Hf-Fe-Rh compound Hf₃FeRh₂ (space group #123), Ag on the Rh site, 1 in every 8 substituted by DFT-PBEsol (remark: doubtful) → net magnetic moment of the simulation cell (spin only) 2.004 μB
InGa3AlSb5 (space group Cm) by HISS+SOC → calculated Eg^dir 0.914 eV
SnGe₆Se₂S₃Te₂ (space group #44) by PET-OMat-S (machine-learned potential) → highest Γ-point phonon frequency of the simulation cell 259.2 1/cm
Y-Zn compound Y₃Zn (space group #65) by AM05 → calculated energy band gap 0.00 eV
Hf-Zr-In compound HfZr₅In₄ (space group #123) by PET-OMat-S (machine-learned potential) → VRH shear modulus G 42.79 GPa, E_Hill 110.9 GPa, C11 142.6 GPa, C12 52.42 GPa, C13 75.65 GPa, C33 122.0 GPa
SmAsTe (space group #62) by SevenNet-l3i5 (machine-learned potential) → formation energy per atom -1.23 eV per atom
titanium cobalt germanide (TiCo₂Ge) (space group #225) by SevenNet-l3i5 (machine-learned potential) → volume 12.5 A^3/atom
SnMg₂GeN₄ (space group #7) by DFT-PBEsol → volume 12.8 A^3/atom
magnesium cadmium zinc oxide (Mg₂CdZnO₄) (space group #121), (100) face, d_slab = 4.7 Å by DFT-r2SCAN → average nearest-neighbor distance ⟨dNN⟩ 1.917 Å, slab thickness d between the centres of the outermost atoms 4.232 Å, min. internuclear distance 1.838 Å
A15 SnNb₃ (space group #223), W on the Sn site, 1 in every 8 substituted by DFT-r2SCAN → energy of substitution 0.35 eV
yttrium palladium antimonide (Y₂Pd₆Sb₃) (space group #189) by DFT-HSE06 (remark: doubtful: it includes the strain energy of another functional's geometry) → formation energy per atom -0.87 eV per atom
Ga3AlP3As (space group Pmm2) by DFT (LDA) (remark: doubtful: it includes the strain energy of another functional's geometry) → formation energy per atom -0.40 eV per atom
gold bismuth telluride (AuBiTe) (space group #198), (001) face, d_slab = 10.3 Å by DFT-r2SCAN → E_vac − E_CBM 4.32 eV
strontium lanthanum oxide (SrLa₂O₄) (space group #63), Ba on the La site, with 25% barium by PBEsol+D3 → net magnetic moment of the simulation cell (spin only) 1 μB
iron aluminum boride (Fe₄Al₃B₂) (space group #123), Pt on the Fe site (14-fold site), 1 in every 16 substituted by BLYP (remark: doubtful: it includes the strain energy of another functional's geometry) → energy of substitution -0.12 eV
BaMoSbO6 (space group P312), (11-20) surface, 5.4 Å film by DFT-PBEsol → work function 5.51 eV
RbICl (space group #2), Cs on the Rb site, 1 in every 10 substituted by r²SCAN+D3(BJ)-ATM → energy of substitution -0.08 eV
Ge₇C (space group #215) by rSCAN → density of electronic states g(E) within roughly 0.4 eV on either side of the Fermi level 0.076 states/eV per atom
Ca2CdPAs (space group Cmc21) by DFT-PBEsol → transverse elastic wave velocity in the polycrystal 2.762 km/s, Debye temperature from elastic constants 316.5 K
CrRh2Te4 (space group C2/m), (001) surface, 5.9 Å film by HISS (remark: doubtful: it includes the strain energy of another functional's geometry) → E_surf 1.33 J m-2
La3PtCu (space group C2/m), (010) surface, 6.1 Å film by DFT-PBEsol → density of electronic states g(E) within roughly 0.2 eV on either side of the Fermi level 1.179 states/eV per atom
TiSi2 (space group P3212), Li substituting for Si, 1 in 18 by DFT-r2SCAN → density of electronic states g(E) within roughly 0.4 eV on either side of the Fermi level 0.458 states/eV per atom
Co-Au-Cu-Sn compound CoAu₂Cu₃Sn₆ (space group #156), neutral vacancy on the Sn sublattice (site 3 of 6), simulation box of 36 atoms by DFT-PBEsol → density of electronic states g(E) within roughly 0.4 eV on either side of the Fermi level 0.460 states/eV per atom
AuCu2SiS4 (space group I-42m), (100) surface, 13.4 Å film by MACE-MPA-0 (machine-learned potential) → E_surf 0.35 J m-2
Pb₆S₅Te (space group #164), Cl on the S site (site 2 of 3), 1 in every 15 substituted by DFT-HSE06 → calculated largest energy gap near the Fermi level 0.840 eV, calculated energy gap between occupied and unoccupied states 0.000 eV
Nb-In compound NbIn (space group #139), neutral Nb on the In site, simulation box of 24 atoms by DFT-HSE06 → density of electronic states g(E) within roughly 0.4 eV on either side of the Fermi level 0.502 states/eV per atom
ZnRuFeBa₃O₉ (space group #156) by PBEsol+DMFT (remark: not the ground state) → maximum long-time d-shell magnetic moment in the paramagnetic phase 3.041 μB, max. instantaneous d moment 3.286 μB
Ir-Rh compound Ir₃Rh₂ (space group #139), Mn on the Rh site, 1 in every 10 substituted by DFT-PBEsol → energy of substitution -0.42 eV
Mg-Au-Ag compound Mg₂Au₃Ag₄ (space group #12), (001) face, d_slab = 8.1 Å by DFT-PBEsol → density of electronic states g(E) within roughly 0.2 eV on either side of the Fermi level 0.342 states/eV per atom
Hg2Zn3Se5 (space group Cm) by evGW@r²SCAN → calculated largest energy gap near the Fermi level 0.880 eV, calculated energy gap between occupied and unoccupied states 0.880 eV
lanthanum palladium indium silicide (La₂Pd₃InSi₄) (space group #115), neutral vacancy on the Si sublattice (site 3 of 3), simulation box of 30 atoms by DFT-PBEsol → density of electronic states g(E) within roughly 0.4 eV on either side of the Fermi level 0.401 states/eV per atom
lanthanum yttrium lutetium oxide (LaY₂LuO₆) (space group #146), Zr on the Y site (site 1 of 2), 1 in every 6 substituted by DFT-PBEsol → net magnetic moment of the simulation cell (spin only) 0.957 μB, maximum atom-resolved spin moment 0.245 μB